ScGa (Cmmm) by r²SCAN -> average Bader volume per Sc atom 12.4 Å³, average Bader volume per Ga atom 24.8 Å³